Q: What does PBE give for HfPt$_{3}$Si$_{4}$ (Pm) (+2.4% uniaxial strain along [100], other dimensions held)?
A: The mean density of states in a window of roughly ±0.2 eV centred on E$_{F}$ is 0.509 states/eV per atom, the strain energy per atom is 6.081 meV/atom and the uniaxial stress (tension positive) is 4.918 GPa.

Q: What does LDA give for TiW (Cmmm) (-1% biaxial strain in the (001) plane)?
A: The theoretical energy band gap is 0.00 eV.

Q: What does revPBE+D3 give for Cd$_{3}$ZnTe$_{2}$Se$_{2}$ (Cmm2)?
A: The harmonic average of the effective mass of holes over crystal directions is 0.194 m_0.

Q: What does LDA give for a sheet of MoS2 (on the lattice of MoSe2)?
A: The EA is 4.84 eV.